At the transition-state theory on HSE06-D3(BJ)//r2SCAN+rVV10 level, WF6 adsorbed on a full inhibitor layer of acetic acid (bound by AcOH + NH2* → C2H3O2* + NH3; 4.3 per nm²) on amorphous Si$_3$N$_4$, surface groups: 4.3 NH$_2$/nm² + 4.3 NH/nm² (1.16 nm² supercell) (remark: not checked against measurements; one patch of a glass that a learned potential made; the slab has a lower form; with estimated vibrations) shows a Arrhenius activation energy of molecular desorption (400 °C) of 0.36 eV, a log10 of the rate constant of molecular desorption in s⁻¹ (250 °C) of 12.0 and a log10 of the rate constant of molecular desorption in s⁻¹ (400 °C) of 12.8.

At the r2SCAN ΔSCF on r2SCAN+rVV10 geometries level, a Ti atom (in C4H13N2OTi; bonded to 2 N and O, and to 2 O of the surface) of the adsorbed product of the step O-Ti(NMe2)3* + H2O → O-Ti(NMe2)2(OH)* + HNMe2 (earlier: Ti(NMe2)4 binds at O-H and loses NMe2 as HNMe2) on anatase TiO$_2$(001) hydroxylated to 4.7 terminal OH groups/nm² (adsorbed at an areal density of 0.78/nm²) (remark: not checked against measurements; the real surface's full reconstruction is left out; the product may have lower forms; less sure for a transition metal in a compound) shows a core-level Ti 2p3/2 binding-energy shift (relative to Ti bonded to 4 N in gaseous Ti(NMe2)4) of 1.17 eV, an initial-state part of the Ti 2p3/2 shift (relative to Ti bonded to 4 N in gaseous Ti(NMe2)4) of 1.90 eV and a final-state (screening) part of the Ti 2p3/2 shift (relative to Ti bonded to 4 N in gaseous Ti(NMe2)4) of -0.73 eV.

According to ωB97X-D3(BJ), gaseous ZnF⁺ (singlet, cation of: zinc monofluoride) has a Hirshfeld charge on the Zn atom of 1.24 e and a Hirshfeld charge on the F atom of -0.24 e.

At the r²SCAN level, $\mathrm{Fe_{Ga}}$ in α-gallium oxide shows a unpaired electrons (charge +2) of 3, a unpaired electrons (charge 0) of 5, a unpaired electrons (charge -1) of 4, a local moment on the Fe atom (charge +2, in its PAW sphere) of 2.48 μB, a local moment on the Fe atom (charge 0, in its PAW sphere) of 4.12 μB and a local moment on the Fe atom (charge -1, in its PAW sphere) of 3.61 μB.

At the r2SCAN+rVV10 level, the band of the Si-H stretch of SiH bonded to three Si (one mode per cell) at the reacting site after the step H2O(g) → OH* + H* (at the two atoms of one dimer (bare Si and bare Si)) on adsorbate-free Si(001)-(2x1) (cell area 2.4 nm²) (remark: the product may have lower forms) shows a harmonic wavenumber of 2161 cm-1, an anharmonic wavenumber (Morse estimate) of 2080 cm-1 and a harmonic wavenumber with D in place of H of 1555 cm-1.

At the HSE06+D3(BJ)//r2SCAN+rVV10 level, a 4-atom Cu nanocluster on a single-layer 1T-HfS$_2$ nanosheet (adsorption only, no surface reaction) (remark: the same calculation in r2SCAN+rVV10 missed its lab check; the program warned about an electronic state; the flat form isn't level) shows an energy of the heaped or upright form less the flat-lying form of -0.54 eV.

At the r2SCAN+rVV10//rev-vdW-DF2 level, CH$_3$C(CH)(O)O(ads) → CH$_3$C(O)O(ads) + CH(ads) on Ru(10$\bar{1}$1) (remark: not checked against measurements) shows a reaction energy (each species adsorbed separately) of -1.44 eV.

At the rev-vdW-DF2 with HSE06 band edges level, $\mathrm{Sc_{In}}$ in bixbyite indium oxide [No. 206] (Wyckoff position 24d, 6 O neighbors, mean distance 2.19 Å, chemical potentials referenced to the elemental phases (Δμ$_i$ = 0)) (remark: not checked against measurements) shows a formation energy with Fermi level in mid gap of -4.88 eV and a most stable charge with Fermi level in mid gap of 0.00 e.